DFT results

SevenNet-l3i5 (machine-learned potential) run on HfTiCSi (R3m, no. 160) finished: bulk modulus = 169 GPa
r2SCAN meta-GGA run on barium magnesium oxide BaMgO2 (P4/mmm, no. 123) finished: shear modulus (Hill average) = 50.60 GPa, Young's modulus (Hill average) = 128.6 GPa, elastic constant C11 = 152.5 GPa, elastic constant C12 = 66.61 GPa, elastic constant C13 = 56.99 GPa